DFT results

We ran r2SCAN with HSE06's shift on melt-quenched amorphous Zr–Y–Ta–O (20.4 at.% Zr, 10.7 at.% Y, 3.5 at.% Ta and 65.5 at.% O) (remark: a learned potential made the glass) and found that its computed Tauc optical gap is 5.03 eV and its n(633 nm) is 2.131.

We ran DFT-r2SCAN on amorphous Ti43Zr36Nb21 oxide (remark: a learned potential made the glass) and found that its static k value is 26.9.

When amorphous Ge17Se57S20Te6 is calculated with r2SCAN with HSE06's shift (remark: a learned potential made the glass; this method failed a lab check: Tauc gap, between like materials), the computed Tauc optical gap is 1.67 eV.

When melt-quenched amorphous La–Al–Zr–O (19.8 at.% La, 13.2 at.% Al, 5.8 at.% Zr and 61.2 at.% O) is calculated with r2SCAN+rVV10 (remark: a learned potential made the glass), the material density is 5.336 g/cm^3, the Young's modulus is 100 GPa, the average cation coordination is 5.91, the avg. bond length is 2.263 angstrom and the ΔEf is -3.58 eV/atom.

We ran DFT-r2SCAN on amorphous Ge45As8Se28S19 (remark: a learned potential made the glass) and found that its static k value is 16.3.

When amorphous Ge42Sb24Se23Te11 is calculated with r2SCAN with HSE06's shift (remark: a learned potential made the glass), the n(1550 nm) is 4.442.

We ran DFT-r2SCAN on a-FeCoP (atomic ratio Fe:Co:P = 45:34:21) (remark: a learned potential made the glass) and found that its material density is 7.471 g/cm^3, its mean coordination is 12.1, its avg. bond length is 2.536 angstrom and its ΔEf is -0.137 eV/atom.

We ran DFT-r2SCAN on a-CoFeP (atomic ratio Co:Fe:P = 64:11:25) (remark: a learned potential made the glass) and found that its material density is 7.757 g/cm^3, its mean coordination is 11.7, its avg. bond length is 2.478 angstrom and its ΔEf is -0.171 eV/atom.

We ran DFT-r2SCAN on amorphous Ge17Se68Te15 (remark: a learned potential made the glass) and found that its static k value is 10.6.

We ran r2SCAN with HSE06's shift on melt-quenched amorphous GaGeSe (atomic ratio Ga:Ge:Se = 8:28:64) (remark: a learned potential made the glass) and found that its n(1550 nm) is 2.517.

We ran r2SCAN with HSE06's shift on amorphous Si52Ca29P19 oxide (remark: a learned potential made the glass) and found that its computed Tauc optical gap is 7.02 eV and its n(633 nm) is 1.575.

When melt-quenched amorphous SbTeS (atomic ratio Sb:Te:S = 24:53.2:22.8) is calculated with DFT-HSE06 (remark: a learned potential made the glass), the computed band gap (tail states excluded) is 1.31 eV.